DFT results

TiO$_{2}$(001) (anatase, hydroxylated, terminal OH at 4.7 nm⁻²), Ti atom (in C4H11O3Ti; bonded to 3 O, and to 2 O of the surface) of the adsorbed product of the step O-Ti(OEt)3* + H2O → O-Ti(OH)(OEt)2* + EtOH (earlier: Ti(OEt)4 monomer binds at O-H and loses OEt as EtOH), adsorbate coverage of 0.78 per nm²
functional: r2SCAN ΔSCF on r2SCAN+rVV10 geometries
remark: its lab check passed, but had no case like this; the real surface's full reconstruction is left out; the product may have lower forms; less sure for a transition metal in a compound
core-level Ti 2p3/2 binding-energy shift (relative to the substrate's own line): -0.67 eV
initial-state part of the Ti 2p3/2 shift (relative to the substrate's own line): -1.18 eV
final-state (screening) part of the Ti 2p3/2 shift (relative to the substrate's own line): 0.51 eV

adsorbate-free Ir (111) facet, Ti atom (in C6H18N3Ti; bonded to 3 N, and to 3 Ir of the surface) of the adsorbed product of the step Ti(NMe2)4 → Ti(NMe2)3* + NMe2*, adsorbate coverage of 0.98 per nm²
functional: RPBE ΔSCF on r2SCAN+rVV10 geometries
remark: not checked against measurements; the product may have lower forms; less sure for a transition metal in a compound
core-level Ti 2p3/2 binding-energy shift (relative to Ti bonded to 4 N in gaseous Ti(NMe2)4, after adding the adsorbate-free surface's work function): -0.29 eV

hydroxylated m-ZrO$_{2}$(-111) slab with 4.5 bridge-bonded OH per nm² of surface, Ti atom (in C6H18N3Ti; bonded to 3 N, and to 2 O of the surface) of the adsorbed product of the step O-H* + Ti(NMe2)4 → O-Ti(NMe2)3* + HNMe2, adsorbate coverage of 0.75 per nm²
functional: HSE06 ΔSCF on r2SCAN+rVV10 geometries
remark: not checked against measurements; the product may have lower forms; less sure for a transition metal in a compound
core-level Ti 2p3/2 binding-energy shift (relative to Ti bonded to 4 N in gaseous Ti(NMe2)4): 0.24 eV

clean TiN(100) surface, surface Ti atom (bonded to 5 N and H; 0.2 Å below the adsorbate-free surface's top heavy atom) beside the adsorbed product of the step Ta(NtBu)(NEt2)3 → Ta(NtBu)(NEt2)2* + NEt2*, adsorbate coverage of 0.86 per nm²
functional: RPBE ΔSCF on r2SCAN+rVV10 geometries
remark: its lab check passed, but had no case like this; the product may have lower forms
core-level Ti 2p3/2 binding-energy shift (relative to the substrate's own line): -0.04 eV

trimethylsilylated α-cristobalite SiO$_{2}$(101) (2.4 OSiMe3/nm², 2.4 OH/nm²), Ti atom (bonded to 4 F, and to O of the surface) of intact adsorbed TiF4, adsorbate coverage of 0.61 per nm²
functional: HSE06 ΔSCF on r2SCAN+rVV10 geometries
remark: not checked against measurements; one of several forms of this termination; less sure, as electrons probably drifted into a level that the hole pulls down; less sure for a transition metal in a compound
core-level Ti 2p3/2 binding-energy shift (relative to Ti bonded to 4 F in gaseous TiF4): -2.44 eV

clean C54-TiSi$_{2}$(001), Ti atom (bonded to 4 F, and to 2 Si of the surface) of intact adsorbed TiF4, adsorbate coverage of 0.64 per nm²
functional: r2SCAN ΔSCF on r2SCAN+rVV10 geometries
remark: its lab check passed, but had no case like this; the thin slab distorts; the surface is metastable, as it has a lower form; less sure for a transition metal in a compound
core-level Ti 2p3/2 binding-energy shift (relative to the substrate's own line): 2.24 eV
initial-state part of the Ti 2p3/2 shift (relative to the substrate's own line): 2.56 eV
final-state (screening) part of the Ti 2p3/2 shift (relative to the substrate's own line): -0.32 eV

clean AlN(10-10) surface, Ti atom (in C6H18N3Ti; bonded to 3 N, and to 2 N of the surface) of the adsorbed product of the step Ti(NMe2)4 → Ti(NMe2)3* + NMe2*, adsorbate coverage of 1.08 per nm²
functional: PBEsol ΔSCF on r2SCAN+rVV10 geometries
remark: not checked against measurements; the product may have lower forms; less sure, as electrons probably drifted into a level that the hole pulls down; less sure for a transition metal in a compound
core-level Ti 2p3/2 binding-energy shift (relative to Ti bonded to 4 N in gaseous Ti(NMe2)4): 0.80 eV

dimerized Ge(100) (2×1) with a monolayer of H, one on each dimer atom, Ti atom (in C6H18N3Ti; bonded to 3 N, and to Ge of the surface) of the adsorbed product of the step Ge-H* + Ti(NMe2)4 → Ge-Ti(NMe2)3* + HNMe2, adsorbate coverage of 0.78 per nm²
functional: HSE06 ΔSCF on r2SCAN+rVV10 geometries
remark: not checked against measurements; the product may have lower forms; less sure, as electrons probably drifted into a level that the hole pulls down; less sure for a transition metal in a compound
core-level Ti 2p3/2 binding-energy shift (relative to Ti bonded to 4 N in gaseous Ti(NMe2)4): -0.56 eV